{"formula": "SnPtTe4", "sg": "#10", "xc": "LDA", "formation enthalpy [eV atom⁻¹]": -0.2}